Calculated properties

r²SCAN gives tetragonal CaY3Si8 in P-4m2 a ρ of 3.74 g/cc, an atomization energy per atom of 4.84 eV atom⁻¹ and a D(EF) of 0.346 per eV per atom.
r²SCAN predicts that orthorhombic CaRhP in Pnma has a minimum plasma frequency over all directions of 1.88 eV, a maximum plasma frequency over all directions of 3.67 eV, a √⟨v_F²⟩ of 3.88 10⁵ m/s, a ρλ product of 20.7 10⁻¹⁶ Ω m², a resistivity times electron mean free path along the axis where the product is smallest of 14.1 10⁻¹⁶ Ω m² and a resistivity scaling figure of merit ρ0 × λ (worst axis) of 42.3 10⁻¹⁶ Ω m².
r²SCAN+rVV10 predicts that Na3AlP2 in Ibam has a largest stress-optical coefficient of 18.73 per TPa, a max. AOFM for longitudinal acoustic waves of 5.40 10⁻¹⁵ s³/kg and a highest value of the Brillouin figure n⁷p²/(ρv) of 158.3 10⁻⁹ m² s/kg.
r²SCAN+rVV10 predicts that tetragonal Cs2Sr2BiAs in P4mm has a ρ of 4.49 g/cc, a decomposition energy (negative if stable) of 19 meV atom⁻¹ and an atomization energy per atom of 2.79 eV atom⁻¹.
r²SCAN with spin-orbit coupling, by independent particles and with the shift to HSE06's gap, at long wavelengths gives CaAc2HfS6 in P21/c (gap: HSE06, wavelength: 589, thickness: 500) a zero-frequency IPA refractive index n(0) including spin–orbit interaction of 2.43 and a zero-frequency IPA birefringence including spin–orbit interaction of 0.042.
r²SCAN gives orthorhombic ZrPCl in Pmmn a volume per atom of 24.9 Å^3/atom.
HSE06 gives orthorhombic NaMoO2(AsO4) in Pca21 a calculated minimum direct energy gap of 4.33 eV.
PET-OMAD, anharmonic (SCPH) (on a structure that the potential relaxed and DFT didn't) predicts that tetragonal KNa2AuTe in I4mm (temperature: 300) has a minimum static SCPH frequency in the supercell at room temperature with a machine-learning interatomic potential of 11 1/cm, a SCPH static frequency of the lowest cell-doubling phonon at room temperature with an MLIP of 17 1/cm, a static SCPH frequency of the lowest zone-center optical mode (when polar) at room temperature using an MLIP of 49 1/cm, a degree of anharmonicity σ at room temperature from SCPH with a machine-learning potential of 0.39, a MLIP-based SCPH lattice vibrational free energy at room temperature of -67.4 meV atom⁻¹ and a dynamical stabilization temperature (SCPH, machine-learned potential) of 0.0 K.